When Ga in solid solution in tetragonal TiAl₃ (titanium trialuminide) in I4/mmm (chemical potentials bounded by the elemental phases or spontaneous vacancy formation, competing compounds not considered) is calculated with PBEsol on r2SCAN geometries (remark: the same calculation in r2SCAN missed its lab check; this route is in doubt), the activation energy for Al-vacancy-mediated diffusion at equilibrium under Ti-rich conditions, referenced to the most stable site is 2.81 eV and the equilibrium activation energy for diffusion by the Al vacancy mechanism, relative to its most stable site (Al-rich limit) is 3.35 eV.
When Mo in solid solution in cubic Al₃Sc (scandium trialuminide) in Pm3̄m (chemical potentials bounded by the elemental phases or spontaneous vacancy formation, competing compounds not considered) is calculated with DFT (r2SCAN) (remark: this method missed its lab check), the equilibrium activation energy for diffusion by the Al vacancy mechanism, relative to its most stable site (Al-rich limit) is 4.58 eV and the activation energy for Al-vacancy-mediated diffusion at equilibrium under Sc-rich conditions, referenced to the most stable site is 2.77 eV.
We ran RPBE on r2SCAN geometries on Sn in solid solution in tetragonal CuAl₂ (copper dialuminide) in I4/mcm (chemical potentials bounded by the elemental phases or spontaneous vacancy formation, competing compounds not considered) (remark: the same calculation in r2SCAN missed its lab check; this route is in doubt) and found that its activation energy for Al-vacancy-mediated diffusion at equilibrium under Cu-rich conditions, referenced to the most stable site is 1.53 eV and its equilibrium activation energy for diffusion by the Al vacancy mechanism, relative to its most stable site (Al-rich limit) is 1.76 eV.
When Ni in solid solution in cubic RuAl (ruthenium monoaluminide) in Pm3̄m (chemical potentials bounded by the elemental phases or spontaneous vacancy formation, competing compounds not considered) is calculated with optB86b-vdW on r2SCAN geometries (remark: the same calculation in r2SCAN missed its lab check; this route is in doubt), the activation energy for Al-vacancy-mediated diffusion at equilibrium under Ru-rich conditions, referenced to the most stable site is 6.27 eV and the equilibrium activation energy for diffusion by the Al vacancy mechanism, relative to its most stable site (Al-rich limit) is 10.04 eV.
When Rh in solid solution in cubic NiAl (nickel monoaluminide) in Pm3̄m (chemical potentials bounded by the elemental phases or spontaneous vacancy formation, competing compounds not considered) is calculated with PBEsol on r2SCAN geometries (remark: the same calculation in r2SCAN missed its lab check; this route is in doubt), the activation energy for Al-vacancy-mediated diffusion at equilibrium under Ni-rich conditions, referenced to the most stable site is 3.27 eV and the equilibrium activation energy for diffusion by the Al vacancy mechanism, relative to its most stable site (Al-rich limit) is 6.63 eV.